First-principles data

Within HSE03, the (010) In3AsS3 surface (Cm) (8.1 Å film) is found to have a calculated VBM–CBM gap of 2.2 eV.
A slab model of the (100) surface of Hf4Se (about 8 Å thick) was studied in HSE12s, where its calculated VBM–CBM gap equals 0.0 eV.
Within HSE06, ZnCdGe2P2As2 (C2) is found to have a calculated VBM–CBM gap of 1.3 eV.
MgCd2S2Te (Cm) was studied in LDA, where its calculated VBM–CBM gap equals 0.8 eV.
the (010) Sr2PdNiAs4 surface (Amm2) (11.1 Å film) was studied in HSE06, where its calculated VBM–CBM gap equals 0.0 eV.
Within HSE06, the (10-10) La3Pt2CuIn3 surface (P-62m) (20.0 Å film) is found to have a calculated VBM–CBM gap of 0.0 eV.
Ir2Sb2TeS (P21) was studied in HSE06, where its calculated VBM–CBM gap equals 1.5 eV.
the (110) Ca2PdAu surface (Fm-3m) (5.0 Å film) was studied in HSE06, where its calculated VBM–CBM gap equals 0.0 eV.
Within HISS+SOC, Y2ScZr3N6 (C2/m) is found to have a calculated VBM–CBM gap of 0.0 eV.
Sr2Ni6Sn (C2/m) was studied in HSE06, where its calculated VBM–CBM gap equals 0.0 eV.
Within WC, barium nitride hydride (P-3m1) is found to have a calculated VBM–CBM gap of 1.4 eV.
Within HISS, the (001) RuIr surface (Pmma) (4.7 Å film) is found to have a calculated VBM–CBM gap of 0.0 eV.
Fr2NaLiTe2 (P-4m2) was studied in HSE06, where its calculated VBM–CBM gap equals 2.5 eV.
The (11-20) surface of Ti4AlSiC2 (P-6m2) (4.5 Å film) was studied in HSE12, where its calculated VBM–CBM gap equals 0.0 eV.
Within HSE06, the (010) Y6SbTe3S2 surface (C2/m) (6.2 Å film) is found to have a calculated VBM–CBM gap of 0.0 eV.
the (10-10) Fe5Si surface (P-3m1) (13.6 Å film) was studied in HSE06, where its calculated VBM–CBM gap equals 0.0 eV.
Measurements on bulk Ti2Rh (phase not stated) find a band gap of 0 eV (a metal, no gap). Within r2SCAN+D3(BJ)-ATM, the (001) Ti2Rh surface (I4/mmm) (14.5 Å film) is found to have a calculated VBM–CBM gap of 0.0 eV.
Within r2SCAN, a (100) film of CaCo2Si2 (about 10 Å thick, with Zn for the outermost Co) is found to have a calculated VBM–CBM gap of 0.0 eV.
Ti8NiIrCo2 (I4/mmm) was studied in PBEsol+DMFT, where its calculated VBM–CBM gap equals 0.0 eV.
Within HSE06, SrCaCl4 (Cmmm) is found to have a calculated VBM–CBM gap of 6.7 eV.
A (110) film of MgHfZrAg (about 9 Å thick, with Li for the outermost Ag) was studied in HSE06, where its calculated VBM–CBM gap equals 0.0 eV.
Within LAK, MgBe2P2 (P-3m1) is found to have a calculated VBM–CBM gap of 1.2 eV.
Within r2SCAN, the (11-20) Ge6SiC surface (R3m) (3.8 Å film) is found to have a calculated VBM–CBM gap of 0.6 eV.
Within HSE06, the (100) HfCoGe surface (Pnma) (9.6 Å film) is found to have a calculated VBM–CBM gap of 0.0 eV.
Within rev-vdW-DF2, GaAlBi2 (R3m) is found to have a calculated VBM–CBM gap of 0.0 eV.
Within HSE06, a slab model of the (11-20) surface of BaRhTeO6 (about 8 Å thick (on the ordered crystal's own axes), with S for the outermost O) is found to have a calculated VBM–CBM gap of 0.0 eV.
Within PBEsol, a slab model of the (001) surface of zirconium disulfide (about 13 Å thick, with O for the outermost S) is found to have a calculated VBM–CBM gap of 0.5 eV.
Within HSE06, Tl2Te (Cmcm) is found to have a calculated VBM–CBM gap of 0.0 eV.
Ca5Ag (C2/m) was studied in vdW-DF3-opt2, where its calculated VBM–CBM gap equals 0.0 eV.
FePt4Ni4 (I4/mmm) was studied in WC, where its calculated VBM–CBM gap equals 0.0 eV.
Within HSE06, Sn2La3BiPb2O12 (R3) is found to have a calculated VBM–CBM gap of 3.2 eV.
CoNiAuAgSn4 (Cm) was studied in r2SCAN, where its calculated VBM–CBM gap equals 0.0 eV.